Computed values

compound	symmetry	case	method	remark	result
Ga3As2Sb	P2/m	on the lattice of In3As2Sb	DFT-r2SCAN	-	density of states N(E) averaged over approximately E_F ± 0.4 eV 0.448 states/eV per atom
monoclinic Ti₄GeSi₇	C2, monoclinic	uniaxially strained by -1.2% along [010]	DFT-PBEsol	-	density of states N(E) averaged over approximately E_F ± 0.4 eV 0.349 states/eV per atom; strain-induced change in total energy 2.150 meV atom⁻¹; uniaxial stress (tension positive) -4.104 GPa
monoclinic RuCo₂NiSi₈	P2/m, monoclinic	biaxial ε_∥ = -2.4%, (100) plane	DFT-r2SCAN	-	density of states N(E) averaged over approximately E_F ± 0.4 eV 0.326 states/eV per atom
orthorhombic Ta₂TiCrO₈	Imm2, orthorhombic	-	DFT-PBE	doubtful	density of states N(E) averaged over approximately E_F ± 0.4 eV 0.239 states/eV per atom; electron spin polarization in an energy window around E_F 41.81 %
orthorhombic Lu₂Ni₃Si₅	Ibam, orthorhombic	uniaxially strained by -1% along [010]	DFT-r2SCAN	-	density of states N(E) averaged over approximately E_F ± 0.4 eV 0.257 states/eV per atom
LiC12	P6/mmm	-1.2% uniaxial strain along [1-100]	vdW-DF-C09	-	density of states N(E) averaged over approximately E_F ± 0.4 eV 0.126 states/eV per atom
tetragonal LaAl₆	P4/nbm, tetragonal	-	PBE+D3(BJ)	-	density of states N(E) averaged over approximately E_F ± 0.4 eV 0.308 states/eV per atom
trigonal Al₃B₃N₅As	P3m1, trigonal	-	rev-vdW-DF2	doubtful	density of states N(E) averaged over approximately E_F ± 0.4 eV 0.074 states/eV per atom
trigonal Au₂CuSn₃	P3̄m1, trigonal	uniaxially strained by +1% along [11̄00]	DFT-PBEsol	-	density of states N(E) averaged over approximately E_F ± 0.4 eV 0.345 states/eV per atom; strain-induced change in total energy 0.410 meV atom⁻¹; uniaxial stress (tension positive) 0.679 GPa
trigonal NbSi₅C₆	P3m1, trigonal	biaxial ε_∥ = -1.6%, (0001) plane	GFN1-xTB (tight binding)	-	density of states N(E) averaged over approximately E_F ± 0.4 eV 0.299 states/eV per atom; strain-induced change in total energy 8.161 meV atom⁻¹; average in-plane stress (σ_xx + σ_yy)/2 (tensile > 0) -7.185 GPa
tetragonal TiNb	I4₁/amd, tetragonal	-	DFT-PBE	-	density of states N(E) averaged over approximately E_F ± 0.4 eV 1.601 states/eV per atom
trigonal Sb₄TeSe	P3̄m1, trigonal	-	DFT-PBE	doubtful	density of states N(E) averaged over approximately E_F ± 0.4 eV 0.439 states/eV per atom
TaNbO4	Pmmm	+1% uniaxial strain along [010], other dimensions held	DFT-r2SCAN	-	density of states N(E) averaged over approximately E_F ± 0.4 eV 0.385 states/eV per atom; strain-induced change in total energy 1.916 meV atom⁻¹; uniaxial stress (tension positive) 5.665 GPa
NaCl-type cadmium selenide	-	initial structure: rock salt	revPBE+D3(BJ)	doubtful	density of states N(E) averaged over approximately E_F ± 0.4 eV 0.153 states/eV per atom
tetragonal YInSnMoS₈	I4̄m2, tetragonal	P = 3 GPa	vdW-DF2	doubtful	density of states N(E) averaged over approximately E_F ± 0.4 eV 0.271 states/eV per atom
monoclinic TaMoO₄	P2₁/c, monoclinic	-	DFT-PBE	-	density of states N(E) averaged over approximately E_F ± 0.4 eV 0.280 states/eV per atom; electron spin polarization in an energy window around E_F 31.71 %; largest single-site spin moment (m_max) 2.363 μ_B
rhombohedral Sb₁₀Te₃	R3̄m, rhombohedral	biaxial ε_∥ = -1.5%, (0001) plane	LAK	-	density of states N(E) averaged over approximately E_F ± 0.4 eV 0.191 states/eV per atom
orthorhombic W₂CoPtP₂	Pmn2₁, orthorhombic	biaxial ε_∥ = -1.5%, (001) plane	revPBE	-	density of states N(E) averaged over approximately E_F ± 0.4 eV 0.627 states/eV per atom
Fe₂AlO₄ spinel	-	-	DFT-PBEsol	doubtful	density of states N(E) averaged over approximately E_F ± 0.4 eV 0.399 states/eV per atom; electron spin polarization in an energy window around E_F -80.05 %
cubic KOs₂S₆	Fd3̄m, cubic	P = 2 GPa	DFT-r2SCAN	-	density of states N(E) averaged over approximately E_F ± 0.4 eV 0.779 states/eV per atom
V2S3Te	Imm2	-	PBE+D3(BJ)	-	density of states N(E) averaged over approximately E_F ± 0.4 eV 0.670 states/eV per atom; electron spin polarization in an energy window around E_F -11.28 %; largest single-site spin moment (m_max) 0.616 μ_B
tetragonal HfMn₄Al₈	I4/mmm, tetragonal	-	DFT-PBE	-	density of states N(E) averaged over approximately E_F ± 0.4 eV 0.657 states/eV per atom
monoclinic HfWTi₂O₈	Cm, monoclinic	-	DFT-PBE	-	density of states N(E) averaged over approximately E_F ± 0.4 eV 0.344 states/eV per atom
β-pyrochlore CsOs₂O₆	-	-	revTPSS	-	density of states N(E) averaged over approximately E_F ± 0.4 eV 0.624 states/eV per atom